Computed values

- monoclinic LaCoC (001) in #14, 11.1 Å slab: OFR2 electron work function 2.69 eV